Q: What does PBEsol give for Ir at the Σ3 (111)[1-10] symmetric tilt grain boundary in fcc Cu (one solute atom per 0.66 nm²) (remark: the same calculation in r2SCAN missed its lab check)?
A: The segregation energy from a substitutional site in bulk Cu (negative if bound) (most stable site) is 0.05 eV.

Q: What does PBEsol give for Cr at the coincidence-lattice interface between Cu(111) and Si-terminated 3C-SiC(111) (one solute atom per 0.72 nm², matched at 13:9 surface cells, rotated by 13.9°, SiC strained by -1.4% and -1.4%) (remark: not checked against measurements; an idealized interface, with no sites tried inside the SiC)?
A: The segregation energy from a substitutional site in bulk Cu (negative if bound) (most stable site) is -0.59 eV.